Calculated properties

Task: estimate the r2SCAN result for SiO(SO4) (P212121).
Answer: volume 11 Å³ per atom

Q: What does r2SCAN give for the (11-23) surface of TiSi3C4 (R3m) (remark: may be polar)?
A: The surface energy is 2.8 J/m².

Q: What does the study of adsorption in HSE06+D4 (starting from r2SCAN's structures) give for a (0001) slab of Bi2MgO6 (P-31m) (slab: large) (remark: at this coverage)?
A: The adsorption energy of OH by HSE06+D4 is 2.58 eV.

Q: What does r2SCAN give for AlPO4 (P-421c)?
A: The formation energy is -2.8 eV per atom.
Measurements on AlPO4 (berlinite, P3121) find a formation enthalpy of -1733.4 kJ/mol (298.15 K).

Task: estimate the r2SCAN, without spin-orbit coupling result for Mg3Be8Al6GeSiN16 (P3m1).
Answer: electron effective mass 0.62 electron masses

Q: What does HSE06 give for Cd2ZnBeSe4 (I-4)?
A: The computed least direct gap is 2.32 eV and the computed band gap with spin-orbit coupling is 2.19 eV.

Q: What does r2SCAN, against HSE06's band edges give for Zr on the Nb site in BiNbO4 (Cc)?
A: The defect's donor level, below the conduction-band bottom is 3.39 eV, the defect's deepest level, from the nearer band edge is 0.91 eV and the dopant acceptor level above the valence-band top is 0.91 eV.

Q: What does r2SCAN give for MgCdAs4 (F222)?
A: The binding energy of a hydrogen-like acceptor is 21.8 meV, the orbital radius of a hydrogen-like acceptor is 22.8 Å, the binding energy of a hydrogen-like donor is 12.5 meV, the orbital radius of a hydrogen-like donor is 40.3 Å and the static permittivity that screens a point charge is 14.2.

Task: estimate the r2SCAN result for a (201) slab of TiSb (P2_13).
Answer: work function 4.3 eV

Q: What does r2SCAN give for Ti4AlC2Cl (P6_3/mmc)?
A: The volume is 14 Å³ per atom.

Q: What does HSE06 with spin-orbit coupling where it matters, over all directions give for BaNb2O6 (Pmma)?
A: The electron effective mass is 0.65 electron masses.

Q: What does r2SCAN give for the (100) surface of HoGaO3 (Ia-3)?
A: The surface energy is 1.4 J/m².

Task: estimate the r2SCAN result for CaMg2Zr3N6 (P-3m1).
Answer: computed least direct gap 1.80 eV

Q: What does r2SCAN give for CoGe2 (I4/mcm)?
A: The density is 8.25 g/cm³, the energy above competing phases is 130 meV/atom, the cohesive energy is 4.10 eV/atom and the states at Fermi level is 0.36 per eV per atom.
Experimentally, CoGe2 (face-centered orthorhombic) has a density of 7.5 g/cm³.

Task: estimate the r2SCAN result for the (110) surface of GdMoN3 (C2/c).
Answer: surface energy 1.1 J/m²

Q: What does a learned potential, on a structure that the potential relaxed and DFT didn't give for TlCu2AsSe4 (I-42m)?
A: The volume by a learned potential, on a structure that it relaxed and DFT didn't is 23.43 Å³ per atom, the formation energy by a learned potential, on a structure that it relaxed and DFT didn't is -0.164 eV per atom and the energy above rivals by a learned potential, on a structure that it relaxed and DFT didn't is 78 meV per atom.

Task: estimate the r2SCAN result for Be13C5N2 (Pnnm).
Answer: volume 7 Å³ per atom

Q: What does r2SCAN give for Al2TaN4H2 (R-3m)?
A: The density is 4.46 g/cm³, the energy above competing phases is 83 meV/atom, the cohesive energy is 5.41 eV/atom and the states at Fermi level is 0.17 per eV per atom.

Task: estimate the r2SCAN result for TaFe2Co3Sb3 (Imm2).
Answer: density 9.23 g/cm³, energy above competing phases 123 meV/atom, cohesive energy 4.42 eV/atom and states at Fermi level 0.21 per eV per atom

Q: What does r2SCAN give for VPt2N (R3m) (remark: the magnetic order is undecided)?
A: The magnetic moment is 0.0 μB per atom.

Q: What does r2SCAN give for Fe7Co11 (P4/mmm)?
A: The formation energy is -0.2 eV per atom.

Q: What does r2SCAN+rVV10 give for a (001) slab of KPtVO4 (C2/m) (remark: may be polar)?
A: The surface energy is 0.9 J/m².

Task: estimate the r2SCANh result for CuMg24Cd6GaS32 (P-43m).
Answer: magnetic moment 0.0 μB per atom

Q: What does r2SCAN+rVV10 give for Na2YBiTe4 (P2/m)?
A: The density is 5.58 g/cm³, the energy above competing phases is 6 meV/atom and the cohesive energy is 3.50 eV/atom.

Task: estimate the HSE06+D3 result for α-AgGaO2 (R-3m).
Answer: formation energy -1.3 eV per atom

Task: estimate the r2SCAN result for a (11-23) slab of Ga16Al15Si2As31 (R3m) (remark: may be polar).
Answer: surface energy 0.9 J/m²

Q: What does r2SCAN linear response give for AcFe9Si4 (I4/mcm) (transition: Curie)?
A: The Curie-Weiss temperature by linear response is 1487 K.

Q: What does r2SCAN+rVV10 give for CsTa4Si8N16 (P-6m2)?
A: The magnetic moment is 0.0 μB per atom.

Q: What does r2SCAN+U give for a (110) slab of Ba5Ho8Mn4O21 (I4/m)?
A: The adsorption energy of H on an anion is 0.49 eV.

Q: What does r2SCAN give for Ti10O19 (P-1)?
A: The density is 4.27 g/cm³, the energy above competing phases is 4 meV/atom, the cohesive energy is 6.77 eV/atom and the states at Fermi level is 0.24 per eV per atom.
As measured, Ti10O19 (phase not stated) has a cohesive energy of 6.5508 eV per atom (0 K).

Task: estimate the r2SCAN result for a (10-10) slab of MnAuSe2 (P6_3/mmc).
Answer: surface energy 0.3 J/m²

Task: estimate the r2SCAN result for TiW2Au (P4/nmm).
Answer: density 15.46 g/cm³, energy above competing phases 42 meV/atom, cohesive energy 6.21 eV/atom and states at Fermi level 0.50 per eV per atom